Computed values

| Compound | Symmetry | Case | Theory | Surface energy [J/m²] |
|---|---|---|---|---|
| Na₃PSe₄ | P4̄2₁c | (100) surface plane | r²SCAN+rVV10 | 0.38 |